Computed values

compound	space group	case	theory	remark	result
Ni	Fm-3m	B hopping between interstitial positions, path: the lowest for long-range travel	DFT-PBEsol	the same calculation in RPBE missed its lab check	lowest principal value of the saddle's elastic dipole less the ground state's orientation average (positive if it expands the crystal) -8.1 eV; middle principal value of the saddle's elastic dipole less the ground state's orientation average (positive if it expands the crystal) -1.7 eV; highest principal value of the saddle's elastic dipole less the ground state's orientation average (positive if it expands the crystal) 17.7 eV
single gas-phase pair of neutral As and Ba atoms	-	Ba → As (at rest), vs. E_lab, classical scattering on the repulsive part of V(r), lowest state found	scalar-relativistic r2SCAN	not checked against measurements	nuclear stopping cross section (at 283 eV) 683 eV Å²; nuclear stopping cross section (at 850 eV) 1260 eV Å²; nuclear stopping cross section (at 2833 eV) 2280 eV Å²; nuclear stopping cross section (at 8499 eV) 3570 eV Å²
antipolar Pbca phase of HfO2 with 6.25% Ce substitution on the cation sublattice	-	epitaxially strained to the (001) plane of the polar phase at -3% biaxial strain, in its own lowest-energy orientation, single Hf30Ce2O64 SQS	HSE06 on r2SCAN+rVV10 geometries	not checked against measurements	calculated band gap (counting any defect levels) 4.25 eV
RhCl(PF3)2 adsorbed on Rh(111) precovered with 10.2 Si per nm²	-	1.57 nm² cell	rev-vdW-DF2	this method missed its lab check on clean surfaces; an adsorbed state may be short-lived; it may split as it lands	adsorption energy (negative if bound) -3.83 eV